Calculations on a (110) slab of Cs2RbI3 (cesium rubidium iodide) [I4/mmm] (d_slab = 7.5 Å) with PET-MAD-S 1.6 (machine-learned potential) yield a surface energy σ of 0.10 J/m2.
Calculations on a neutral Ge interstitial in Si3Ge [Imm2] (32-atom cell, Si-rich) with AM05 (remark: doubtful: it includes the strain energy of another functional's geometry) yield a formation enthalpy of 2.30 eV.
Calculations on the point defect Sb_Mg in cubic dimagnesium silicide (1/32 substitution) with DFT-PBEsol (remark: doubtful) yield a substitutional energy of 1.38 eV.
With HSE06@PBE, we obtain for a (11-20) slab of CaCd2As2 (calcium cadmium arsenide) [P-3m1] (d_slab = 6.7 Å) a theoretical Eg of 0.70 eV.
With rev-vdW-DF2, we obtain for a sheet of BiSbSeTe2 [P2/m] (1 layer) a ΔEf of -0.17 eV/atom.
With HSE06@PBE, we obtain for a two-dimensional structure of ordered In0.5Ga0.5S [R3m] (1 monolayer) a theoretical min. direct gap of 2.963 eV.
Calculations on a (11-20) slab of HgMgSeTe [R3m] (d_slab = 8.9 Å) with DFT-r2SCAN yield an ionization energy of 5.72 eV.
Calculations on the point defect Nb_Li^0 (site 2 of 2) in Li2TaNbS6 (lithium tantalum niobium sulfide) [R3] (30-atom cell, μi = μi(pure element)) with optB86b-vdW (remark: doubtful: it includes the strain energy of another functional's geometry) yield a formation enthalpy of 0.30 eV.
With DFT-PBE, we obtain for the point defect V_Cu^0 (site 1 of 3) in Au-Cu-Sn compound AuCuSn2 [R3] (simulation box of 24 atoms) an average outward breathing displacement of the defect's nearest neighbours of -0.056 Å and a maximum change in position of a host atom of 0.072 Å.
With PBE+D3(BJ), we obtain for the point defect H_i^0 in copper indium selenide [P3m1] (36-atom cell, μi = μi(pure element)) (remark: doubtful: it includes the strain energy of another functional's geometry) a formation enthalpy of 0.44 eV.
Calculations on a (10-11) slab of SrAl2Si2 (strontium aluminum silicide) [P-3m1] (d_slab = 13.0 Å) with PW91 (remark: doubtful: it includes the strain energy of another functional's geometry) yield a surface energy σ of 0.62 J/m2.
Calculations on a (100) slab of LiFeP (lithium iron phosphide) [P4/nmm] (d_slab = 7.3 Å) with WC (remark: doubtful) yield a theoretical Eg of 0.00 eV.